Compound & Space group & System & Functional & Formation energy [eV] \\
\hline
trigonal TiNb$_3$Co$_8$ & P3m1 & neutral v$_\text{Nb}$ center (next to 12 Co and 4 Nb), supercell size: 36 atoms, reference: pure elements & PBEsol & 2.47 \\